First-principles data

We ran DFT (PBEsol) on a fluorine substitutional on oxygen (3-fold site) in fergusonite-type EuTaO4 (1 in 16) and found that its ΔE$_{sub}$ is -2.0 eV.
When the (0 1 0) facet of Y$_3$Si (space group Pnma) (d$_{slab}$ = 9.0 Å) is calculated with r2SCAN+SOC (remark: doubtful: it includes the strain energy of another functional's geometry), the γ$_{surf}$ is 1.2 J m-2.
When the (0 0 1) facet of B19 WIr (space group Pmma) (d$_{slab}$ = 9.6 Å) is calculated with DFT (LDA) (remark: doubtful: it includes the strain energy of another functional's geometry), the γ$_{surf}$ is 3.0 J m-2.
We ran DFT (r2SCAN) on Hf2Au2In (space group P42/mnm) and found that its compression modulus is 146 GPa.
We ran HSE12s on the (1 0 0) facet of AuPb$_3$ (space group I$\bar{4}$2m) (d$_{slab}$ = 9.0 Å) and found that its calculated band-gap energy is 0.0 eV. As measured, bulk AuPb3 (tetragonal, I-42m) has a band gap of 0 eV (a metal, no gap).
When a neutral Ca vacancy in CaZrF6 (space group Cmme) (32-atom cell, from the pure elements) is calculated with DFT (PBEsol), the formation energy E$_f$ is 14.0 eV.
We ran GW (G0W0 from HSE06) on Ga3N2P (space group R3) and found that its calculated largest energy gap near the Fermi level is 1.335 eV and its calculated ε(lowest unoccupied) − ε(highest occupied) is 1.335 eV.
When gold on the nickel site (AuNi) in Y$_2$PtNiC (space group P4/mmm) (1 in every 6 substituted) is calculated with hybrid DFT (HSE06), the ΔE$_{sub}$ is 0.9 eV.
When Ta6MnFeIr8 (space group Immm) is calculated with DFT (PBEsol), the near-Fermi-level density of states (DOS, window half-width ≈ 0.4 eV) is 0.668 states/eV per atom, the spin polarisation of the electronic states near the Fermi level is -0.92 %, the maximum local spin moment is 1.437 Bohr magnetons and the alloy formation enthalpy from the Cmmm parent compounds Ta$_3$MnIr$_4$ and Ta$_3$FeIr$_4$ is -1.133 meV atom⁻¹.
When La$_2$ZnPtO$_6$ (space group R$\bar{3}$) is calculated with SevenNet-0 (machine-learned potential), the E$_f$ is -2.2 eV/atom.
When the (0 1 0) facet of AgCu$_6$ (space group Immm) (d$_{slab}$ = 7.0 Å) is calculated with vdW-DF-cx (remark: doubtful: it includes the strain energy of another functional's geometry), the γ$_{surf}$ is 2.0 J m-2.
We ran HSE03 on BaMnFeAs$_2$ (space group I$\bar{4}$m2) and found that its near-Fermi-level density of states (DOS, window half-width ≈ 0.2 eV) is 0.257 states/eV per atom, its spin polarisation of the electronic states near the Fermi level is 77.25 % and its maximum local spin moment is 4.143 Bohr magnetons.
When Fe$_2$Bi$_3$SbF$_{16}$ (space group Cm) is calculated with DFT (PBEsol), the atomic volume is 14 Å³/atom.
We ran MS-PBEl on LaYO3 (space group C2/m) (remark: doubtful) and found that its CBM effective mass is 1.34 m0.
When the (1 0 0) facet of Rh$_2$In$_5$ (space group C2/m) (d$_{slab}$ = 13.2 Å) is calculated with hybrid DFT (HSE06), the calculated band-gap energy is 0.0 eV.
We ran r2SCAN+SOC on a neutral gold-on-palladium antisite defect (AuPd) in ZrRhPdAu (space group Pmmm) (32-atom supercell, referenced to the pure elements) (remark: doubtful: it includes the strain energy of another functional's geometry) and found that its formation energy E$_f$ is 1.1 eV.
When the (0 0 1) facet of SrAg$_2$Te$_2$ (space group C2/c) (d$_{slab}$ = 13.5 Å) is calculated with HISS, the calculated E$_g$ (direct) is 1.972 eV.
We ran PET-OMat-S (machine-learned potential) on molybdenum on the ruthenium site (MoRu) (next to 4 Al and 4 Ti) in Ti$_2$Ru$_3$IrAl$_2$ (space group P4/mmm) (1 in every 12 substituted) and found that its ΔE$_{sub}$ is 2.1 eV.
We ran MS-PBEl on a neutral silicon monovacancy (VSi) (site 1 of 2) in Mg$_2$Si (space group P$\bar{6}$2m) (54-atom simulation cell) and found that its near-Fermi-level density of states (DOS, window half-width ≈ 0.4 eV) is 0.206 states/eV per atom.
When the (0 1 0) facet of Ba$_3$Sr$_3$Mg$_2$ (space group Immm) (d$_{slab}$ = 8.9 Å) is calculated with hybrid DFT (HSE06), the near-Fermi-level density of states (DOS, window half-width ≈ 0.2 eV) is 1.103 states/eV per atom.
When Pb substituting for In (next to 3 As and 1 Sb) in In2Al6AsSb7 (space group P3m1) (1 in 6) is calculated with PET-OMat-S+D3(BJ) (machine-learned potential), the ΔE$_{sub}$ is 1.0 eV.
We ran rVV10 on a 2D form of Sn$_2$PtS$_5$Se (space group Cm) (number of layers: 1) (remark: doubtful) and found that its electron affinity is 5.0 eV.
We ran DFT (r2SCAN) on a neutral indium monovacancy (VIn) (next to 4 P) in In$_4$P$_3$As (space group Pmm2) (32-atom simulation cell) (remark: doubtful: the moment doesn't fit the electron count, so bands are partly filled on this k-mesh) and found that its calculated largest energy gap near the Fermi level is 0.367 eV and its calculated ε(lowest unoccupied) − ε(highest occupied) is 0.000 eV.
When the (1 0 0) facet of In$_2$Al$_3$N$_5$ (space group C2) (d$_{slab}$ = 14.6 Å) is calculated with hybrid DFT (HSE06), the average nearest-neighbor distance is 1.909 Å, the z$_{max}$ − z$_{min}$ of the slab's atomic positions is 14.28 Å and the closest atom–atom distance is 1.764 Å.
When a neutral Se vacancy in Cu3NbSe3Te (space group R3m) (32-atom cell) is calculated with DFT (r2SCAN), the average nearest-neighbor outward relaxation at the defect site is -0.060 Å and the max. displacement of host atoms is 0.139 Å.
When the (001) surface of CrRu3 (space group Pmmn) (13.8 Å film) is calculated with DFT (PBEsol), the γ$_{surf}$ is 2.9 J m-2.
When NbNi$_3$ (space group R$\bar{3}$m) is calculated with PET-OMat-S (machine-learned potential) (remark: without LO-TO splitting), the maximum zone-center phonon frequency (no LO-TO splitting) is 263 cm^-1.
When YScC3N6 (space group Cm) is calculated with MACE-MPA-0 (machine-learned potential), the atomic volume is 12 Å³/atom.
We ran AM05 on lead on the silver site (PbAg) (next to 5 Ag and 5 Sc) in Sc$_2$AuAg$_3$ (space group P4mm) (1 in every 12 substituted) and found that its near-Fermi-level density of states (DOS, window half-width ≈ 0.4 eV) is 0.348 states/eV per atom.
When the (11$\bar{2}$0) facet of RbKZn$_2$P$_2$ (space group P$\bar{3}$m1) (d$_{slab}$ = 8.1 Å) is calculated with DFT (PBEsol), the ionization potential is 3.7 eV.
We ran DFT (r2SCAN) on a neutral aluminum-on-platinum antisite defect (AlPt) in Sc$_2$Pt$_3$Al (space group R$\bar{3}$m) (24-atom supercell, referenced to the pure elements) and found that its formation energy E$_f$ is 0.6 eV.
When the (100) surface of Mg3Rh2Zn4 (space group C2/m) (8.3 Å film) is calculated with BLYP, the near-Fermi-level density of states (DOS, window half-width ≈ 0.2 eV) is 0.341 states/eV per atom.